DFT results

Task: estimate the HSE06 result for a scandium-for-hafnium substitution adjacent to a silicon-for-hafnium substitution in monoclinic hafnium(IV) oxide (charge 0, spin 1/2, about C1 symmetry, nucleus: Hf with 7 O at 2.05 to 2.24 Å, 3.1 Å from the atom with the most spin) (remark: a lower, rearranged state exists; the isotropic part lacks core polarization).
Answer: isotropic ¹⁷⁷Hf hyperfine coupling a -8.85 MHz and axial ¹⁷⁷Hf hyperfine coupling b (A∥ = a + 2b) -0.43 MHz